Computed values

Crystal, Space group, Functional, Remark, Enthalpy of formation [eV atom⁻¹]
IrLaYSr₂, #123, r2SCAN, -, -0.05
ZnCeLaCa, #139, PET-OMat-S (machine-learned potential), -, -0.03
Bi₂Sr₄O, #139, r2SCAN, -, -1.72
In₄HgP₄Se, #160, vdW-DF-C09, doubtful: it includes the strain energy of another functional's geometry, -0.19